Computed values

Within r2SCAN, Cs4Tl4Te4SeS (space group P-1) (remark: doubtful: the cell and its end members may not have kept one structure) is found to have an energy relative to the composition-weighted average of Cs2Tl2Te2S and Cs2Tl2Te2Se in their C2/m forms of 0.946 meV/atom.